## Mo2Nb2W3 (space group No. 160)
DFT (PBE) results
electronic density of states near the Fermi level (within about 0.4 eV): 0.467 states/eV per atom

## Ti2WNiSi4 (space group Pm)
DFT (PBE) results
electronic density of states near the Fermi level (within about 0.4 eV): 0.446 states/eV per atom

## AgCuNiSn (space group Pm), In substituting for Ag (next to 2 Ag, 2 Cu, 4 Ni and 4 Sn), 25% In
DFT (PBEsol) results
electronic density of states near the Fermi level (within about 0.4 eV): 0.412 states/eV per atom

## Al2CHf6N (space group No. 12)
revPBE results
electronic density of states near the Fermi level (within about 0.4 eV): 0.526 states/eV per atom

## AgZn2 (space group No. 194), Ga_{Zn} (6-fold site), 12.5% Ga
r2SCAN+rVV10 results
remark: doubtful: the k-mesh, or the interpolation on it, may be too coarse
electronic density of states near the Fermi level (within about 0.4 eV): 0.178 states/eV per atom

## Mo2NbS8W (space group No. 1)
GFN1-xTB (tight binding) results
electronic density of states near the Fermi level (within about 0.4 eV): 0.364 states/eV per atom

## As2Cu2Mg3Te (space group No. 123), V_{Cu}^0, 32-atom cell
DFT (PBE) results
electronic density of states near the Fermi level (within about 0.4 eV): 0.313 states/eV per atom

## BiLi (space group No. 123)
RPBE results
electronic density of states near the Fermi level (within about 0.4 eV): 0.327 states/eV per atom

## CoAuAl3 (space group P3m1), neutral Al vacancy (11-fold site), 30-atom cell
DFT-LDA results
electronic density of states near the Fermi level (within about 0.4 eV): 0.367 states/eV per atom

## SrCuP (space group P63/mmc)
DFT (PBE) results
electronic density of states near the Fermi level (within about 0.4 eV): 0.155 states/eV per atom

## CuMg (space group No. 221)
DFT (PBEsol) results
electronic density of states near the Fermi level (within about 0.4 eV): 0.291 states/eV per atom

## Hf4S2Se3Te3 (space group P3m1), Sb substituting for Se (site 1 of 3), 1 in 9
PBE+D3(BJ) results
electronic density of states near the Fermi level (within about 0.4 eV): 0.268 states/eV per atom

## C2Ge2PbSiTa2 (space group No. 3)
WC results
remark: doubtful: the average over energy may be far from the value at the Fermi level itself, and can even change the other way
electronic density of states near the Fermi level (within about 0.4 eV): 0.320 states/eV per atom

## C5WZr4 (space group No. 166), V_{Zr}^0 (site 2 of 2), 30-atom cell
WC results
electronic density of states near the Fermi level (within about 0.4 eV): 0.391 states/eV per atom

## CGe5Si6 (space group No. 156), V_{Ge}^0 (site 4 of 5), 36-atom cell
optB86b-vdW results
electronic density of states near the Fermi level (within about 0.4 eV): 0.228 states/eV per atom

## NbO6Sr2Ti (space group No. 123), Sn_{Ti}, 1 in 4
r2SCAN meta-GGA results
electronic density of states near the Fermi level (within about 0.4 eV): 0.230 states/eV per atom